Simulation summary

At the DFT-PBE level, Hf6AlSiC4 (P-6m2) shows a ΔE_f of -0.9 eV/atom.